Computed values

compound & case & theory & unit cell dimension a [Å] & mean distance between the dopant and its 6 nearest neighbours [Å] & ΔV_atom/V_atom [%] \\
\hline
MgCu2-type Al2Ca & Si(Al), sublattice concentration 1/16 & PBEsol & 7.904 & 2.790 & -1.228 \\